Formula; Functional; Remark; Result; observed
MgAl2Se4(0001) on top of KAuO2(011); r2SCAN+rVV10; -; "work of separation 0.29 J/m²; shortest distance across 3.35 Å; interface dipole 0.04 eV"; -
Fm-3m Cu(111) on P21/m PbTi3O7(001); r2SCAN+rVV10; this method failed a lab check: work of separation; work of separation 1.01 J/m²; -
I-42m NiSi3P4(102) on F-43m BN(110); r2SCAN+rVV10; -; "work of separation 0.93 J/m²; shortest distance across 1.88 Å; interface dipole 0.27 eV"; -
P42/mnm GeO2(101) on R-3m Bi2Te3(0001); r2SCAN+rVV10; -; "work of separation 0.28 J/m²; shortest distance across 3.13 Å; interface dipole 0.39 eV"; -
Pd(001)/Hf-terminated SrHfO3(101) (orthorhombic perovskite type); r2SCAN+rVV10; this method failed a lab check: a work of adhesion's change between two substrates; "work of separation 1.60 J/m²; work of adhesion (at most twice the metal's surface energy) 1.60 J/m²; contact angle 104 degrees"; -
In(101)/SiO2(110) (rutile structure); r2SCAN+rVV10; this method failed a lab check: a work of adhesion's change between two substrates; "work of separation 0.58 J/m²; work of adhesion (at most twice the metal's surface energy) 0.58 J/m²; contact angle 83 degrees"; In on SiO2: work of adhesion = 0.208 J/m² (429 K, liquid metal, in ultrahigh vacuum, sessile drop)
rhombohedral GeTe(11-20) on top of KNdTe2(10-11); r2SCAN+rVV10; -; "work of separation 0.28 J/m²; shortest distance across 2.82 Å; interface dipole 1.04 eV"; -
Ga2AsP(100) [zincblende (110)] on top of ScF3(110); r2SCAN+rVV10; -; "work of separation 0.95 J/m²; shortest distance across 1.99 Å; interface dipole -1.35 eV"; -
Zr(0001) on top of ZrB2(0001); r2SCAN+rVV10; -; "work of separation 8.41 J/m²; shortest distance across 2.52 Å; contact potential -1.75 eV"; -
hexagonal C(0001) on top of Pd4Se(001); r2SCAN+rVV10; -; "work of separation 0.85 J/m²; shortest distance across 2.30 Å; contact potential -0.23 eV"; -
F-43m ZnSe(111)A on P-3m1 Ge2As2Te5(0001); r2SCAN+rVV10; -; "work of separation 0.40 J/m²; shortest distance across 2.95 Å; interface dipole 0.49 eV"; -
Si3Ge(112) [diamond structure (110)] on top of VFeSb(110); r2SCAN+rVV10; -; "work of separation 3.30 J/m²; shortest distance across 2.24 Å; interface dipole 0.48 eV"; -
Pd(001)/Sr-terminated SrMoO3(001) (cubic perovskite type); r2SCAN+rVV10; -; "work of separation 1.67 J/m²; work of adhesion (at most twice the metal's surface energy) 1.67 J/m²; contact angle 102 degrees; spacing 2.64 Å"; -
Ta(110) on TiO2(110) (brookite structure); r2SCAN+rVV10; this method failed a lab check: a work of adhesion's change between two substrates; "work of separation 2.61 J/m²; work of adhesion (at most twice the metal's surface energy) 2.61 J/m²; contact angle 95 degrees"; -
Mo2GaC(0001) on top of ZrSiSe(001); r2SCAN+rVV10; -; "work of separation 2.33 J/m²; shortest distance across 2.56 Å; contact potential -0.10 eV"; -
P4/mmm MnIr(110) on Pm-3m Ni3Si(110); r2SCAN+rVV10; -; "work of separation 4.65 J/m²; shortest distance across 2.35 Å; contact potential 0.50 eV"; -
fcc Co(100) on top of InBi(001); r2SCAN+rVV10; -; "work of separation 1.20 J/m²; shortest distance across 2.76 Å; contact potential 0.06 eV"; -
Pt(111) on Hf-ended SrHfO3(101) (orthorhombic perovskite structure); r2SCAN+rVV10; this method failed a lab check: a work of adhesion's change between two substrates; "work of separation 1.47 J/m²; work of adhesion (at most twice the metal's surface energy) 1.47 J/m²; contact angle 108 degrees"; -
Cd(0001) on CaO(001) (rock salt structure); r2SCAN+rVV10; this method failed a lab check: a work of adhesion's change between two substrates; "work of separation 0.61 J/m²; work of adhesion (at most twice the metal's surface energy) 0.61 J/m²; contact angle 71 degrees"; -
FeAl6(100) on top of Mg2Ge(110); r2SCAN+rVV10; this method failed a lab check: work of separation; work of separation 1.58 J/m²; -
CuPd(110)/W2C(111) (ζ-Fe2N type); r2SCAN+rVV10; -; "work of separation 3.42 J/m²; work of adhesion (at most twice the metal's surface energy) 3.42 J/m²; contact angle 41 degrees; spacing 1.69 Å"; -
Cu2S(101) on top of Sr2Nb2O7(010); r2SCAN+rVV10; -; "work of separation 0.50 J/m²; shortest distance across 2.01 Å; interface dipole 0.21 eV"; -
MnIr(110) on top of Cu(110); r2SCAN+rVV10; -; "work of separation 3.62 J/m²; shortest distance across 2.39 Å; contact potential 0.34 eV"; -
CsGeI3(11-20) on top of In2O3(110); r2SCAN+rVV10; -; "work of separation 0.64 J/m²; shortest distance across 1.80 Å; interface dipole 1.00 eV"; -